| Compound | System | Method | Remark | Excess energy over bulk β (C2/m) and free H2O at 0 K [meV per cation] |
|---|---|---|---|---|
| β-Ga2O3 film (C2/m phase, (100) orientation, free-standing, 6 cation layers) | hkl for a 12.2 × 3.0 × 5.8 Å cell, 2×1 in-plane cell, +5 H2O per face per 35 Å² | LDA on r²SCAN+rVV10 geometries | not checked against measurements | -308.1 |